Computed values

With r2SCAN+SOC, we obtain for 1T-hafnium disulphide a valence spin splitting of 0.00 meV, a valence spin splitting coefficient α of 0.00 eV Å, a conduction spin splitting of 0.00 meV and a conduction spin splitting coefficient α of 0.00 eV Å.
With r2SCAN meta-GGA, we obtain for orthorhombic Mg2GaTaN4 (space group Pmn2_1) a quadrupole coupling size (Ga) of 6.81 MHz, a highest NQR line (Ga) of 3.65 MHz, a field gradient Vzz (Ta) of 15.2 ×10²¹ V/m², a field gradient's asymmetry (Ta) of 0.77, a quadrupole coupling size (Ta) of 1165 MHz and a highest NQR line (Ta) of 234 MHz.